Computed values

## HgZn4Te5 in P3m1
SOGGA results
orientationally averaged effective hole mass (harmonic average): 0.187 m₀

## In3AsS3 in Cm, no. 8
PET-OMAD-S (machine-learned potential) results
remark: without LO-TO splitting
top zone-centre optical mode: 336 1/cm

## FrAu2CuTe2 in C2/m, no. 12
r2SCAN+D3(BJ) results
remark: doubtful: it includes the strain energy of another functional's geometry
E_form: -0.36 eV atom⁻¹

## MgPd2Ag3 in P6/mmm, no. 191
PBEsol results
mean atomic volume: 18.1 Å³/atom